Simulation summary

Formula; Case; Theory; CN_eff(Ca); Average bond length of Ca [angstrom]; CN_eff(Hf); Average bond length of Hf [angstrom]; CN_eff(O); Average bond length of O [angstrom]
polar orthorhombic (Pca21) HfO2 with Ca on 6.25% of the cation sites and compensating vacancies on 3.12% of the O sites; clamped to the polar phase's (001) plane at 0% biaxial strain, in its own lowest orientation, one quasi-random Hf30Ca2O62 cell; r2SCAN+rVV10; 5.9; 2.303; 6.6; 2.124; 3.4; 2.128